With r2SCAN+rVV10, we obtain for the etch step (*Ge)2(*GeF)GeF + HCl(g) → (*Ge)2GeClF + *GeHF (HCl breaking the Ge-Ge dimer bond) on (2×1) Ge(100) with one fluorine atom chemisorbed on each atom of the surface dimers (in-plane cell area of 1.28 nm²) (remark: this method missed its lab check on barriers) a ΔE‡ relative to the adsorbed reactants of 1.12 eV, a ΔE‡ measured from the separated reactants of 0.76 eV, a reverse activation energy of 1.86 eV and an overall barrier height (largest energy of any state relative to any preceding state) of 1.12 eV.